Relaxed structures from a DFT study of these cases:
- Sb on Si's site with added H near the interface of nitrided SiO2 on the polar faces of 4H-SiC
- Sb on Si's site near the interface of nitrided SiO2 on the polar faces of 4H-SiC

They can include metastable forms and reference structures, such as a clean host or a free molecule. Learned potentials proposed many of the starting structures, and made any amorphous part.

A periodic cell (C83H4N13O62SbSi121), relaxed in r2SCAN:
284
Lattice="11.0972 0 0 -0.4268 11.089 0 -0.4669 -0.38 26.8402" pbc="T T T"
C 7.986 0.707 0.536
C 2.025 2.063 0.709
C 6.34 6.52 0.747
C 3.284 7.292 0.687
C 0.207 7.953 0.678
C 10.129 2.944 0.789
N 5.004 1.381 0.916
C 1.214 5.062 0.857
N 8.374 8.79 0.879
N 5.404 9.57 0.859
N 2.449 10.254 0.936
N 10.543 10.975 0.891
N 7.093 3.612 0.962
N 4.192 4.288 0.966
N 9.249 5.828 0.998
Si 7.103 10.012 1.245
Si 9.728 1.14 1.3
Si 6.68 1.907 1.341
Si 5.026 7.857 1.271
Si 1.992 8.555 1.324
Si 10.046 9.293 1.288
Si 1.575 0.328 1.353
Si 3.756 2.592 1.354
Si 0.762 3.336 1.418
Si 8.775 4.14 1.421
Si 5.841 4.781 1.427
Si 2.943 5.519 1.418
Si 8.048 7.08 1.395
Si 4.138 10.762 1.353
Si -0.159 6.254 1.456
C 1.577 0.382 3.244
C 9.683 1.138 3.206
C 6.709 1.86 3.232
C 4.993 7.776 3.189
C 1.991 8.501 3.223
C 10.125 9.243 3.203
C 7.128 10.032 3.176
C 4.141 10.737 3.242
C 3.712 2.595 3.252
C 0.744 3.338 3.286
C 8.83 4.092 3.288
C 5.855 4.833 3.293
C 2.882 5.567 3.286
C -0.12 6.291 3.307
C 7.979 7.061 3.27
Si 6.699 8.301 3.85
Si 8.836 10.491 3.836
Si 6.277 0.144 3.867
Si 3.286 0.873 3.883
Si 0.299 1.608 3.877
Si 8.405 2.358 3.878
Si 5.427 3.094 3.887
Si 2.453 3.833 3.903
Si 10.545 4.566 3.912
Si 7.556 5.332 3.912
Si 4.582 6.066 3.897
Si 1.59 6.789 3.898
Si 9.69 7.541 3.895
Si 3.71 9.009 3.854
Si 0.721 9.743 3.866
C 8.836 10.484 5.744
C 6.278 0.142 5.769
C 3.289 0.876 5.781
C 0.299 1.611 5.772
C 8.41 2.357 5.772
C 5.434 3.098 5.775
C 2.446 3.838 5.787
C 10.545 4.575 5.79
C 7.557 5.328 5.793
C 4.579 6.066 5.787
C 1.586 6.791 5.789
C 9.688 7.538 5.782
C 6.695 8.285 5.76
C 3.712 9.007 5.763
C 0.727 9.741 5.768
Si 1.581 0.375 6.394
Si 9.685 1.117 6.38
Si 6.706 1.865 6.405
Si 3.732 2.606 6.394
Si 0.731 3.344 6.393
Si 8.832 4.088 6.399
Si 5.853 4.828 6.412
Si 2.874 5.565 6.409
Si -0.129 6.306 6.404
Si 7.978 7.053 6.408
Si 4.995 7.787 6.407
Si 2.008 8.513 6.406
Si 10.115 9.258 6.395
Si 7.129 10.001 6.394
Si 4.146 10.733 6.396
C 1.584 0.374 8.295
C 9.68 1.115 8.259
C 6.702 1.869 8.296
C 3.74 2.612 8.27
C 0.729 3.349 8.27
C 8.828 4.093 8.273
C 5.851 4.826 8.301
C 2.875 5.563 8.292
C -0.132 6.312 8.284
C 7.982 7.047 8.302
C 4.994 7.78 8.301
C 2.006 8.509 8.303
C 10.115 9.259 8.288
C 7.128 9.997 8.29
C 4.147 10.731 8.293
Si 2.036 2.116 8.848
Si -0.143 -0.105 8.897
Si 7.977 0.634 8.926
Si 4.995 1.372 8.93
Si 10.094 2.846 8.867
Si 7.133 3.598 8.933
Si 4.151 4.334 8.941
Si 1.159 5.097 8.899
Si 9.267 5.808 8.93
Si 6.275 6.55 8.938
Si 3.29 7.279 8.948
Si 0.292 8.027 8.942
Si 8.41 8.772 8.932
Si 5.425 9.497 8.937
Si 2.447 10.225 8.919
C 2.082 2.227 10.697
C 10.086 2.842 10.717
C 10.849 -0.126 10.795
C 7.959 0.639 10.819
C 4.982 1.371 10.832
C 7.142 3.602 10.83
C 1.157 5.119 10.769
C 9.272 5.806 10.832
C 6.279 6.549 10.835
C 8.406 8.768 10.829
C 5.43 9.48 10.84
C 2.515 10.147 10.823
C 4.167 4.347 10.851
C 3.288 7.26 10.852
C 0.282 8.032 10.852
Si 0.705 3.372 11.228
Si 6.691 1.88 11.447
Si 7.987 7.044 11.443
Si 9.65 1.168 11.46
Si 3.741 2.643 11.48
Si 8.869 4.071 11.455
Si 5.877 4.832 11.482
Si 2.851 5.542 11.494
Si -0.125 6.29 11.496
Si 4.991 7.75 11.493
Si 1.996 8.456 11.496
Si 10.091 9.251 11.489
Si 7.123 10 11.458
Si 4.186 10.721 11.474
Sb 1.579 0.436 11.607
C 0.719 3.23 12.952
C 9.706 1.165 13.325
C 6.681 1.889 13.315
C 8.003 7.059 13.307
C 7.11 10.003 13.339
C 3.692 2.614 13.391
C 8.911 4.056 13.377
C 5.909 4.836 13.393
C 2.833 5.506 13.408
C -0.124 6.26 13.432
C 4.971 7.722 13.412
C 1.971 8.483 13.381
C 10.123 9.317 13.399
C 4.143 10.714 13.369
C 1.611 0.414 13.726
Si 8.416 2.351 13.927
Si 2.204 3.75 13.911
Si -0.34 4.385 13.926
Si 7.666 5.33 13.937
Si 3.688 8.977 13.943
Si 6.268 0.163 13.959
Si 5.433 3.133 14.001
Si 9.683 7.581 13.97
Si 6.701 8.264 13.974
Si 8.801 10.564 13.952
Si 3.372 0.9 14.081
Si 4.551 5.963 14.05
Si 1.569 6.714 14.089
Si 0.722 9.716 14.146
Si 0.306 1.795 14.278
C 0.838 3.532 15.261
H 6.706 8.258 15.455
H -0.029 1.065 15.552
O 8.397 2.184 15.569
O 7.927 5.466 15.555
O 3.49 8.918 15.566
O 8.524 10.697 15.588
N 6.319 0.414 15.703
O 3.682 0.982 15.692
O 4.548 5.685 15.693
N 9.511 7.773 15.682
N 5.403 3.119 15.763
N 1.631 6.765 15.871
N 0.756 9.384 15.869
Si 7.945 0.747 16.203
Si 5.107 1.485 16.326
H 0.873 3.612 16.349
Si 2.151 8.391 16.321
Si 8.965 6.33 16.449
Si 5.01 4.508 16.736
O 10.317 5.442 16.743
Si -0.614 8.755 16.733
Si 0.601 6.22 17.184
O 6.11 5.188 17.726
O 0.038 7.656 17.747
O 7.932 0.866 17.783
O 3.911 3.933 17.828
O 8.195 6.81 17.758
O 2.633 8.355 17.842
O 4.965 1.547 17.943
O 9.767 9.676 17.852
Si 6.857 6.367 18.535
O 1.157 5.627 18.615
O 5.926 7.683 18.707
Si 4.006 2.599 18.758
O 0.266 0.661 18.85
O 2.536 1.964 18.949
Si 10.006 10.471 19.234
Si 7.62 0.386 19.284
O 6.019 10.35 19.333
O 2.046 10.393 19.319
Si 2.468 8.833 19.363
Si 1.727 0.725 19.552
O 8.995 -0.252 19.806
Si 5.523 8.85 19.758
O 7.428 5.821 19.938
Si 0.679 6.361 20.023
O 3.936 8.8 20.031
O 7.407 1.736 20.144
O 10.137 6.215 20.116
O 1.432 7.82 20.102
O 4.61 2.835 20.23
O -0.379 9.804 20.571
Si 8.799 5.526 20.75
O 8.919 3.898 20.865
O 6.232 8.454 21.15
O 1.458 0.84 21.163
Si 7.914 2.714 21.344
O 1.186 5.636 21.389
Si 5.121 2.625 21.744
Si 0.22 10.672 21.828
O 6.543 3.387 21.911
O 5.426 1.077 22.147
O 8.569 6.145 22.217
O 7.603 10.428 22.17
O 8.649 1.843 22.501
Si 6.609 9.211 22.51
O 10.538 0.069 22.766
O 3.982 3.124 22.761
O 1.259 9.897 22.804
Si 8.98 0.337 23
Si 1.29 5.781 22.99
O 5.309 9.815 23.25
O 2.345 6.922 23.435
Si 5.276 0.243 23.526
Si 7.725 6.612 23.489
O 7.333 8.166 23.462
O 1.826 4.377 23.558
O 6.391 5.707 23.658
O -0.102 6.134 23.724
O 3.716 0.227 23.871
Si 3.181 3.666 24.042
Si 2.035 10.356 24.157
O 8.634 0.021 24.57
O 4.586 7.321 24.691
O 6.142 0.875 24.766
O 4.196 4.684 24.786
Si 5.294 5.865 24.823
O 8.63 6.529 24.807
Si 2.988 7.523 24.782
O 2.571 9.058 24.933
O 1.503 0.131 25.124
O 2.648 2.535 25.07
Si 10.124 6.054 25.085
O -0.056 2.159 25.2
O 8.266 2.377 25.342
Si 7.602 0.872 25.502
O 9.987 4.471 25.453
Si 1.421 1.653 25.674
Si 9.733 2.915 25.811
O 2.522 6.7 26.111
O -0.29 7.15 26.109
O 6.134 5.868 26.199
H 0.793 4.687 26.607

A periodic cell (C83H4N13O62SbSi121, charge +1, net moment 1 μB), relaxed in r2SCAN:
284
Lattice="11.0972 0 0 -0.4268 11.089 0 -0.4669 -0.38 26.8402" pbc="T T T"
C 7.985 0.697 0.539
C 2.024 2.053 0.711
C 6.341 6.508 0.748
C 3.284 7.281 0.687
C 0.207 7.941 0.679
C 10.129 2.934 0.792
N 5.003 1.371 0.92
C 1.215 5.05 0.86
N 8.374 8.779 0.882
N 5.404 9.56 0.862
N 2.448 10.243 0.939
N 10.542 10.964 0.895
N 7.093 3.601 0.968
N 4.192 4.277 0.97
N 9.249 5.816 1.002
Si 7.103 10.002 1.242
Si 9.728 1.13 1.299
Si 6.68 1.896 1.341
Si 5.027 7.845 1.267
Si 1.992 8.543 1.323
Si 10.046 9.281 1.286
Si 1.575 0.318 1.351
Si 3.755 2.581 1.353
Si 0.762 3.325 1.419
Si 8.776 4.128 1.422
Si 5.841 4.77 1.427
Si 2.944 5.508 1.417
Si 8.048 7.069 1.394
Si 4.138 10.751 1.351
Si -0.159 6.242 1.455
C 1.577 0.371 3.246
C 9.683 1.127 3.209
C 6.709 1.85 3.236
C 4.993 7.763 3.191
C 1.991 8.489 3.226
C 10.125 9.23 3.207
C 7.129 10.021 3.177
C 4.141 10.726 3.244
C 3.711 2.583 3.255
C 0.744 3.326 3.291
C 8.83 4.08 3.293
C 5.855 4.821 3.298
C 2.882 5.555 3.289
C -0.12 6.278 3.31
C 7.98 7.048 3.273
Si 6.699 8.289 3.846
Si 3.711 8.997 3.849
Si 8.837 10.48 3.833
Si 6.278 0.133 3.863
Si 3.286 0.861 3.881
Si 0.299 1.597 3.877
Si 8.406 2.347 3.878
Si 5.425 3.082 3.887
Si 2.452 3.821 3.904
Si 10.545 4.553 3.913
Si 7.557 5.319 3.912
Si 4.582 6.054 3.896
Si 1.59 6.775 3.896
Si 9.691 7.527 3.894
Si 0.722 9.732 3.863
C 8.837 10.473 5.747
C 6.28 0.131 5.769
C 3.29 0.865 5.784
C 0.3 1.599 5.779
C 8.409 2.345 5.777
C 5.431 3.086 5.781
C 2.445 3.824 5.795
C 10.546 4.56 5.798
C 7.558 5.313 5.8
C 4.577 6.051 5.793
C 1.587 6.777 5.792
C 9.691 7.522 5.786
C 6.697 8.271 5.76
C 3.714 8.994 5.762
C 0.728 9.73 5.77
Si 1.583 0.365 6.391
Si 9.684 1.108 6.379
Si 6.704 1.854 6.4
Si 3.729 2.593 6.396
Si 0.731 3.331 6.397
Si 8.834 4.074 6.402
Si 5.853 4.814 6.41
Si 2.871 5.55 6.411
Si -0.125 6.29 6.406
Si 7.98 7.038 6.403
Si 4.997 7.774 6.401
Si 2.01 8.499 6.395
Si 10.115 9.244 6.385
Si 7.13 9.988 6.385
Si 4.149 10.721 6.387
C 1.587 0.365 8.306
C 9.68 1.107 8.268
C 6.7 1.859 8.299
C 3.734 2.599 8.284
C 0.729 3.335 8.287
C 8.834 4.077 8.287
C 5.854 4.812 8.307
C 2.87 5.546 8.306
C -0.127 6.293 8.298
C 7.983 7.032 8.303
C 4.996 7.766 8.299
C 2.009 8.494 8.294
C 10.115 9.241 8.281
C 7.129 9.983 8.286
C 4.153 10.721 8.29
Si -0.145 -0.125 8.877
Si 7.971 0.62 8.911
Si 4.995 1.361 8.926
Si 2.031 2.112 8.865
Si 10.104 2.836 8.884
Si 7.137 3.586 8.934
Si 4.154 4.321 8.941
Si 1.157 5.072 8.919
Si 9.267 5.795 8.931
Si 6.275 6.537 8.934
Si 3.293 7.266 8.935
Si 0.296 8.013 8.928
Si 8.409 8.756 8.921
Si 5.427 9.483 8.927
Si 2.456 10.206 8.895
C 2.07 2.221 10.742
C 10.842 -0.152 10.774
C 7.945 0.621 10.806
C 4.98 1.363 10.837
C 10.101 2.827 10.76
C 7.151 3.592 10.842
C 1.153 5.084 10.818
C 9.274 5.795 10.84
C 6.279 6.537 10.835
C 3.293 7.248 10.84
C 0.288 8.02 10.842
C 8.402 8.753 10.823
C 5.431 9.466 10.835
C 2.539 10.115 10.801
C 4.172 4.334 10.855
Si 0.703 3.349 11.324
Si 9.631 1.131 11.412
Si 6.692 1.872 11.444
Si 7.984 7.032 11.441
Si 7.119 9.981 11.447
Sb 1.594 0.374 11.537
Si 3.748 2.638 11.488
Si 8.874 4.068 11.471
Si 5.882 4.824 11.484
Si 2.866 5.541 11.481
Si -0.127 6.291 11.492
Si 4.992 7.739 11.488
Si 2.003 8.434 11.481
Si 10.086 9.227 11.468
Si 4.196 10.71 11.465
C 0.722 3.225 13.116
C 9.671 1.109 13.275
C 6.693 1.883 13.314
C 7.998 7.054 13.306
C 7.094 9.989 13.335
C 3.7 2.623 13.41
C 8.929 4.062 13.416
C 5.915 4.832 13.397
C 2.855 5.536 13.379
C -0.121 6.29 13.42
C 4.97 7.724 13.412
C 1.978 8.477 13.365
C 10.115 9.304 13.378
C 4.135 10.718 13.36
C 1.601 0.363 13.663
Si 8.415 2.35 13.933
Si 2.289 3.828 13.944
Si 3.688 8.98 13.939
Si 8.776 10.516 13.936
Si 6.263 0.159 13.959
Si 0.235 1.634 13.978
Si 5.451 3.132 14.015
Si -0.339 4.488 13.991
Si 7.662 5.336 13.953
Si 4.564 5.969 14.05
Si 9.671 7.585 13.968
Si 6.693 8.254 13.976
Si 3.365 0.899 14.075
Si 1.581 6.732 14.091
Si 0.717 9.676 14.117
C 1.041 4.128 15.348
H 0.113 1.761 15.444
H 6.701 8.257 15.457
O 8.42 2.166 15.566
O 7.913 5.491 15.567
O 3.482 8.953 15.558
O 8.56 10.715 15.57
N 6.319 0.407 15.699
O 3.672 0.98 15.684
O 4.533 5.667 15.685
N 9.497 7.803 15.675
N 5.413 3.111 15.771
N 0.741 9.424 15.847
N 1.623 6.819 15.864
Si 7.946 0.734 16.207
Si 5.101 1.477 16.333
Si 2.144 8.439 16.329
H 0.991 3.816 16.388
Si 8.933 6.377 16.466
Si 5.012 4.505 16.745
Si -0.625 8.788 16.725
O 10.282 5.492 16.766
Si 0.591 6.254 17.183
O 6.109 5.201 17.719
O 0.04 7.698 17.733
O 7.93 0.85 17.781
O 3.913 3.926 17.826
O 8.15 6.878 17.754
O 2.628 8.403 17.843
O 9.764 9.714 17.839
O 4.947 1.534 17.943
Si 6.834 6.386 18.547
O 1.151 5.653 18.602
O 5.878 7.68 18.725
Si 3.999 2.595 18.768
O 0.25 0.686 18.853
O 2.519 1.981 18.945
Si 10 10.488 19.239
Si 7.61 0.382 19.293
O 2.029 10.418 19.321
O 6.006 10.351 19.332
Si 2.452 8.859 19.375
Si 1.71 0.748 19.565
O 8.983 -0.259 19.807
Si 5.501 8.858 19.776
O 7.431 5.825 19.929
Si 0.674 6.371 20.027
O 7.406 1.742 20.134
O 10.133 6.218 20.106
O 1.416 7.834 20.093
O 3.914 8.825 20.05
O 4.61 2.823 20.233
O -0.378 9.819 20.566
Si 8.797 5.527 20.749
O 8.916 3.9 20.856
O 1.442 0.859 21.172
O 6.218 8.458 21.159
Si 7.912 2.716 21.342
O 1.186 5.644 21.385
Si 5.122 2.619 21.751
Si 0.215 10.68 21.834
O 6.542 3.389 21.906
O 5.433 1.073 22.152
O 8.566 6.146 22.213
O 7.595 10.428 22.168
O 8.647 1.842 22.495
Si 6.605 9.211 22.52
O 10.53 0.063 22.771
O 3.98 3.117 22.762
O 1.261 9.902 22.798
Si 8.972 0.336 23.001
Si 1.291 5.778 22.99
O 5.309 9.813 23.266
O 2.349 6.916 23.435
Si 5.274 0.242 23.535
O 1.825 4.37 23.549
Si 7.724 6.609 23.491
O 7.337 8.164 23.464
O 6.389 5.705 23.657
O -0.102 6.13 23.722
O 3.713 0.228 23.87
Si 3.178 3.662 24.043
Si 2.035 10.353 24.157
O 8.625 0.019 24.569
O 4.588 7.316 24.703
O 6.135 0.878 24.775
O 4.193 4.68 24.785
Si 5.294 5.858 24.824
O 8.63 6.52 24.807
Si 2.989 7.519 24.783
O 2.571 9.054 24.93
O 1.502 0.123 25.126
O 2.644 2.533 25.073
Si 10.125 6.047 25.083
O -0.059 2.15 25.202
O 8.264 2.374 25.346
Si 7.598 0.87 25.504
O 9.991 4.465 25.457
Si 1.419 1.646 25.673
Si 9.733 2.909 25.811
O 2.517 6.696 26.113
O -0.291 7.141 26.111
O 6.135 5.852 26.201
H 0.792 4.674 26.61

A periodic cell (C83H4N13O62SbSi121, charge +2), relaxed in r2SCAN:
284
Lattice="11.0972 0 0 -0.4268 11.089 0 -0.4669 -0.38 26.8402" pbc="T T T"
C 7.986 0.704 0.544
C 2.025 2.06 0.717
C 3.284 7.289 0.691
C 0.207 7.949 0.684
C 10.129 2.941 0.798
C 6.342 6.516 0.752
N 5.004 1.38 0.926
C 1.216 5.057 0.867
N 8.375 8.787 0.889
N 5.405 9.569 0.868
N 2.448 10.252 0.946
N 10.542 10.972 0.903
N 7.095 3.61 0.975
N 4.193 4.285 0.978
N 9.25 5.824 1.01
Si 7.104 10.011 1.243
Si 9.728 1.139 1.302
Si 6.681 1.904 1.343
Si 5.027 7.853 1.267
Si 1.992 8.552 1.324
Si 10.046 9.29 1.289
Si 1.575 0.327 1.355
Si 3.755 2.589 1.355
Si 0.763 3.332 1.423
Si 8.777 4.136 1.424
Si 5.842 4.779 1.431
Si 2.945 5.515 1.421
Si 8.05 7.076 1.397
Si 4.138 10.76 1.353
Si -0.158 6.249 1.459
C 9.684 1.137 3.217
C 6.709 1.859 3.243
C 4.994 7.772 3.195
C 1.991 8.498 3.232
C 10.126 9.24 3.215
C 7.13 10.03 3.183
C 4.141 10.736 3.249
C 1.577 0.381 3.254
C 3.711 2.592 3.263
C 0.744 3.335 3.299
C 8.832 4.089 3.3
C 5.856 4.829 3.306
C 2.881 5.563 3.297
C -0.119 6.286 3.317
C 7.981 7.056 3.28
Si 6.7 8.298 3.845
Si 3.712 9.006 3.847
Si 8.837 10.491 3.835
Si 6.278 0.142 3.863
Si 3.285 0.871 3.883
Si 0.299 1.606 3.881
Si 8.406 2.356 3.881
Si 5.424 3.09 3.89
Si 2.452 3.83 3.908
Si 10.546 4.562 3.917
Si 7.558 5.327 3.915
Si 4.581 6.063 3.897
Si 1.59 6.785 3.898
Si 9.692 7.536 3.896
Si 0.722 9.743 3.865
C 6.279 0.14 5.773
C 3.289 0.875 5.793
C 0.299 1.611 5.791
C 8.409 2.355 5.786
C 5.427 3.094 5.791
C 2.443 3.834 5.805
C 10.547 4.57 5.809
C 7.561 5.32 5.809
C 4.576 6.061 5.799
C 1.587 6.788 5.798
C 9.692 7.532 5.793
C 6.698 8.282 5.763
C 3.714 9.005 5.764
C 0.729 9.744 5.779
C 8.837 10.487 5.755
Si 1.583 0.38 6.397
Si 9.684 1.122 6.386
Si 6.703 1.862 6.398
Si 3.724 2.601 6.402
Si 0.731 3.341 6.403
Si 8.837 4.08 6.408
Si 5.853 4.823 6.407
Si 2.869 5.561 6.412
Si -0.124 6.3 6.407
Si 7.98 7.049 6.4
Si 4.998 7.784 6.395
Si 2.01 8.512 6.39
Si 10.115 9.256 6.383
Si 7.129 9.998 6.383
Si 4.148 10.73 6.384
C 1.587 0.384 8.328
C 9.682 1.126 8.288
C 6.698 1.869 8.302
C 3.725 2.607 8.304
C 0.729 3.348 8.305
C 8.839 4.082 8.306
C 5.853 4.822 8.308
C 2.866 5.556 8.317
C -0.125 6.303 8.309
C 7.982 7.043 8.304
C 4.997 7.778 8.298
C 2.009 8.509 8.293
C 10.114 9.255 8.283
C 7.129 9.995 8.289
C 4.152 10.731 8.292
Si -0.147 -0.114 8.879
Si 7.969 0.631 8.909
Si 4.994 1.369 8.922
Si 2.02 2.132 8.893
Si 10.117 2.85 8.91
Si 7.134 3.594 8.927
Si 4.156 4.332 8.935
Si 1.155 5.077 8.929
Si 9.264 5.809 8.925
Si 6.274 6.548 8.926
Si 3.294 7.283 8.924
Si 0.296 8.031 8.918
Si 8.407 8.768 8.916
Si 5.427 9.494 8.922
Si 2.457 10.218 8.892
C 10.839 -0.142 10.78
C 7.944 0.633 10.808
C 4.98 1.368 10.838
C 2.05 2.251 10.808
C 10.126 2.847 10.822
C 7.144 3.598 10.837
C 9.267 5.809 10.837
C 6.275 6.547 10.833
C 3.296 7.269 10.829
C 0.288 8.044 10.832
C 8.399 8.764 10.823
C 5.431 9.477 10.835
C 2.541 10.124 10.803
C 4.173 4.343 10.854
C 1.152 5.098 10.854
Si 9.627 1.133 11.414
Si 6.691 1.879 11.44
Si 0.71 3.393 11.43
Si 8.855 4.082 11.448
Si 7.975 7.045 11.434
Si 7.116 9.99 11.443
Sb 1.592 0.371 11.537
Si 3.761 2.643 11.475
Si 5.881 4.835 11.475
Si 2.881 5.569 11.453
Si -0.137 6.329 11.46
Si 4.994 7.753 11.48
Si 2.003 8.443 11.474
Si 10.079 9.239 11.465
Si 4.196 10.716 11.466
C 9.649 1.092 13.273
C 6.693 1.885 13.313
C 0.702 3.19 13.334
C 2.874 5.571 13.345
C 7.985 7.063 13.303
C 7.081 9.991 13.334
C 3.725 2.611 13.403
C 8.885 4.067 13.392
C 5.908 4.838 13.394
C -0.135 6.338 13.379
C 4.968 7.733 13.408
C 1.976 8.465 13.361
C 10.106 9.312 13.38
C 4.131 10.72 13.364
C 1.609 0.334 13.662
Si 8.407 2.341 13.935
Si 2.443 3.875 13.862
Si 10.607 4.609 13.889
Si 7.635 5.354 13.95
Si 3.683 8.979 13.941
Si 8.753 10.503 13.942
Si 6.259 0.161 13.966
Si 0.193 1.5 14.021
Si 5.474 3.137 14.025
Si 9.646 7.608 13.966
Si 6.683 8.263 13.98
Si 3.364 0.885 14.086
Si 4.58 5.99 14.05
Si 1.575 6.729 14.088
Si 0.717 9.65 14.122
C 0.922 3.934 14.885
H 0.039 1.496 15.487
H 6.694 8.259 15.46
O 8.429 2.166 15.564
O 7.929 5.471 15.556
O 3.478 8.937 15.558
O 8.547 10.709 15.572
N 6.318 0.416 15.701
O 3.669 0.995 15.688
H 0.721 3.228 15.684
O 4.522 5.661 15.675
N 9.494 7.782 15.672
N 5.418 3.117 15.771
N 0.741 9.385 15.845
N 1.633 6.773 15.855
Si 7.944 0.735 16.218
Si 5.104 1.484 16.343
Si 2.147 8.403 16.327
Si 8.969 6.334 16.458
O 10.341 5.437 16.675
Si -0.63 8.765 16.731
Si 5.014 4.512 16.755
Si 0.605 6.23 17.19
O 6.117 5.214 17.707
O 0.02 7.656 17.725
O 7.933 0.861 17.786
O 3.913 3.925 17.823
O 8.217 6.8 17.77
O 2.616 8.353 17.839
O 9.769 9.695 17.839
O 4.958 1.544 17.947
O 1.149 5.628 18.605
Si 6.866 6.376 18.554
O 5.943 7.696 18.7
O 0.268 0.661 18.837
Si 4.002 2.596 18.779
O 2.53 1.961 18.934
Si 10.01 10.475 19.242
Si 7.617 0.384 19.303
O 2.047 10.393 19.303
O 6.011 10.355 19.325
Si 2.464 8.834 19.371
Si 1.726 0.723 19.557
O 8.992 -0.265 19.799
Si 5.527 8.854 19.765
O 7.432 5.812 19.942
Si 0.678 6.351 20.04
O 3.936 8.79 20.017
O 7.414 1.741 20.142
O 10.138 6.203 20.108
O 1.421 7.815 20.086
O 4.609 2.833 20.238
O -0.369 9.806 20.566
Si 8.802 5.518 20.765
O 8.923 3.893 20.866
O 6.235 8.458 21.15
O 1.459 0.838 21.161
Si 7.916 2.714 21.355
O 1.193 5.633 21.396
Si 5.123 2.625 21.761
Si 0.223 10.671 21.837
O 6.544 3.392 21.909
O 5.431 1.078 22.152
O 8.573 6.146 22.222
O 7.602 10.43 22.167
O 8.648 1.841 22.507
Si 6.611 9.211 22.517
O 10.536 0.067 22.762
O 3.98 3.125 22.767
O 1.263 9.895 22.805
Si 8.979 0.333 23.006
Si 1.296 5.777 23.004
O 5.308 9.812 23.251
O 2.355 6.917 23.44
Si 5.275 0.24 23.533
Si 7.727 6.612 23.498
O 7.338 8.166 23.463
O 1.826 4.371 23.568
O 6.394 5.706 23.664
O -0.099 6.134 23.728
O 3.715 0.226 23.872
Si 3.183 3.664 24.055
Si 2.037 10.352 24.164
O 8.634 0.017 24.574
O 4.591 7.318 24.714
O 6.14 0.871 24.773
O 4.199 4.681 24.797
Si 5.298 5.86 24.831
O 8.633 6.529 24.815
Si 2.992 7.52 24.789
O 2.573 9.055 24.94
O 1.504 0.125 25.132
O 2.652 2.532 25.083
Si 10.127 6.053 25.089
O -0.056 2.155 25.208
O 8.266 2.375 25.351
Si 7.602 0.871 25.503
O 9.991 4.472 25.465
Si 1.421 1.649 25.676
Si 9.735 2.914 25.813
O 2.517 6.697 26.119
O -0.289 7.146 26.119
O 6.141 5.855 26.209
H 0.792 4.681 26.616
